lanthanum hexaboride [#221], +1.5% uniaxial strain along [001], other dimensions held by optB88-vdW => density of states within about 0.2 eV of the Fermi level 0.123 states/eV per atom, energy relative to the unstrained cell 3.239 meV/atom, uniaxial stress, positive in tension 6.615 GPa
perovskite rubidium manganese trifluoride, on the lattice of RbVF3 by DFT (PBE) => net magnetic moment 0.00 μB/atom
BiAlO3 [R3m], at 2.5 GPa by HSE06@PBE => theoretical smallest direct gap 3.945 eV
V₃ScAs₅ [#189], at 6 GPa by MACE-MPA-0 (machine-learned potential) (remark: doubtful: it relaxed to a cell whose proportions differ from the given one's by over 8%) => volume 22.0 Å³/atom
Fe4Co5Pt [Cmmm] by EAM (force field) => bulk modulus 197 GPa
InSbPAs [Pmm2] by PBE+D3(BJ) => density of states within about 0.2 eV of the Fermi level 0.290 states/eV per atom
Nb3V3SnGe [Pmm2], -2.4% uniaxial strain along [010] by PET-OMat-S (machine-learned potential) => volume 16.4 Å³/atom
TiSSe, two-dimensional crystal by DFT (PBEsol) => density of states within about 0.2 eV of the Fermi level 0.208 states/eV per atom
Al₂Ga₄P₅As [#8], -2% biaxial strain in the (001) plane by RPBE => volume 21.5 Å³/atom
GaIn₃Se₃S [#156] by rVV10 => volume 28.8 Å³/atom
Pb2TiSnO6 [Pmm2], -1% biaxial strain in the (001) plane by B3LYP => theoretical band gap 3.41 eV
L12 Cu₃Au, +0.8% biaxial strain in the (001) plane by r2SCAN meta-GGA (remark: doubtful) => mean Fermi velocity 8.772 10⁵ m/s